Simulation summary

ordered Cs0.2K0.4Rb0.4F [No. 12], uniaxially strained by -3% along [001], zero transverse strain
functional: HSE06+BSE
binding energy of the lowest direct exciton: 1.267 eV
energy of the lowest bright exciton: 6.634 eV
refractive index at 589 nm with excitons: 1.506

ordered Rb0.5Li0.5Cl [No. 129], uniaxially strained by +2.4% along [001], zero transverse strain
functional: HSE06+BSE
binding energy of the lowest direct exciton: 0.877 eV
energy of the lowest bright exciton: 5.437 eV
refractive index at 589 nm with excitons: 1.738

MgTlF3 fluoroperovskite
functional: HSE06+BSE
binding energy of the lowest direct exciton: 0.564 eV
energy of the lowest bright exciton: 4.710 eV
refractive index at 589 nm with excitons: 1.995

RbMgSbI6 [No. 149]
functional: HSE06+BSE
binding energy of the lowest direct exciton: 0.707 eV
energy of the lowest bright exciton: 2.489 eV

SiH3Br [Pmn21]
functional: HSE06+BSE
binding energy of the lowest direct exciton: 1.758 eV
energy of the lowest bright exciton: 4.092 eV
refractive index at 589 nm with excitons: 1.767

Ba2AlTaO6 [No. 225], at 4 GPa
functional: HSE06+BSE
binding energy of the lowest direct exciton: 0.746 eV
refractive index at 589 nm with excitons: 2.204

NaLiZrF6 [No. 149]
functional: HSE06+BSE
binding energy of the lowest direct exciton: 3.535 eV
energy of the lowest bright exciton: 6.292 eV
refractive index at 589 nm with excitons: 1.561

NaAlSiO4 [I-4]
functional: HSE06+BSE
binding energy of the lowest direct exciton: 1.161 eV
refractive index at 589 nm with excitons: 1.614
measured: NaAlSiO4 (nepheline, P63): refractive index 1.542 (at 589 nm)